DFT results

SiH2N(C(CH3)(NCH(CH3)2))(CH(CH3)2) adsorbed on Ni-terminated δ-Ni2Si(100) (axes b < a < c); rev-vdW-DF2; N–Si bond length in the adsorbate 1.82 Å; d_max(Si-H) within the adsorbate 1.75 Å